Simulation summary

Crystal & Space group & System & Theory & Remark & Result \\
\hline
nickel disilicide (NiSi$_2$) & Fm$\bar{3}$m & Ga$_{\mathrm{Si}}$ & RPBE on r2SCAN geometries & not checked against measurements & solution energy (against bulk Ga and bulk Si) -0.18 eV \\
additional Pt atom in F-doped silica glass (SiOF) with 7% F & - & charge +1, Fermi level at mid-gap, mean over cells' lowest sites & HSE06 on r2SCAN geometries & not checked against measurements; the glass is a bond-switching model & solution energy (against a free Pt atom) -0.80 eV \\
iron (Fe) & Im$\bar{3}$m & Cl–vacancy complex, ferromagnetic, Cl next to 14 Fe, including the vacancy's formation, Cl taken from HCl with release of H2 & PBEsol on rescaled RPBE geometries & not checked against measurements & solution energy (without zero-point energy) 3.26 eV; solution energy (with zero-point energy from RPBE) 3.22 eV \\
V2AlC & P63/mmc & Mn on V's site & DFT (r2SCAN) & not checked against measurements & solution energy (against bulk Mn and bulk V) 0.98 eV \\
trinickel silicide (Ni$_3$Si) & Pm$\bar{3}$m & V_Ni–Cl complex, Cl next to 4 Ni and 4 Si, including the vacancy's formation, Cl taken from HCl with release of H2, removed Ni referred to the pure element & PBEsol on rescaled r2SCAN geometries & not checked against measurements & solution energy (without zero-point energy) 4.58 eV; solution energy (with zero-point energy from r2SCAN) 4.59 eV \\
tantalum hemicarbide (Ta$_2$C) & P$\bar{3}$m1 & Zr$_{\mathrm{Ta}}$, rich limits set by the pure elements or spontaneous vacancies, ignoring other compounds & PBEsol on r2SCAN geometries & not checked against measurements & solution energy (Ta-rich, Zr from bulk Zr) 0.26 eV; solution energy (C-rich, Zr from bulk Zr) -0.74 eV \\
vitreous As$_2$Se$_3$ & - & one CO2 molecule, at one cell's lowest site, centred 2.81 Å from the nearest atom of the undisturbed glass, closest contact O to As 3.11 Å & rev-vdW-DF2 on r2SCAN+rVV10 geometries & not checked against measurements; a learned potential made the glass & solution energy (from the free gas, negative if bound) -0.19 eV \\
Al$_3$Ni$_2$ & P$\bar{3}$m1 & V_Al–P complex, the lowest of the inequivalent Al sites, P next to 5 Ni and 6 Al, including the vacancy's formation, P taken from PH3 with release of H2, removed Al referred to the pure element & RPBE on rescaled r2SCAN geometries & not checked against measurements & solution energy (without zero-point energy) 0.69 eV; solution energy (with zero-point energy from r2SCAN) 0.51 eV \\
rhodium aluminide (RhAl) & Pm$\bar{3}$m & Pd$_{\mathrm{Al}}$, rich limits set by the pure elements or spontaneous vacancies, ignoring other compounds & optB86b-vdW on r2SCAN geometries & not checked against measurements; may not be converged with the cell's size & solution energy (Rh-rich, Pd from bulk Pd) -0.24 eV; solution energy (Al-rich, Pd from bulk Pd) 1.49 eV \\
Ta$_4$N$_3$ & I4/mmm & Rh$_{\mathrm{Ta}}$, vacancy-ordered rock-salt structure, the lowest of the inequivalent sites & optB86b-vdW on r2SCAN geometries & not checked against measurements & solution energy (against bulk Rh and bulk Ta) 1.97 eV \\
WSi2 & I4/mmm & interstitial Fe & PBEsol on r2SCAN geometries & not checked against measurements; may not be converged with the cell's size & solution energy (against bulk Fe) 3.14 eV \\
hafnium diboride (HfB$_2$) & P6/mmm & Os$_{\mathrm{i}}$ & optB86b-vdW on r2SCAN geometries & not checked against measurements; may not be converged with the cell's size; it pushes an atom of B off its site & solution energy (against bulk Os) 10.17 eV \\